PBEsol gives TiO2(B) (+1.5% equibiaxial strain in (100), other strain components zero) a mean distance to the nearest neighbour of 1.868 Å, a shortest distance from Ti to its first shell of neighbours of 1.778 Å and a longest distance from Ti to its first shell of neighbours of 2.155 Å.
optB88-vdW predicts that β-quartz GeO2 (under an applied pressure of 8 GPa) has a computed band gap of 3.30 eV. When GeO2 (rutile, P42/mnm) at ambient pressure is measured, the band gap is 4.68 eV.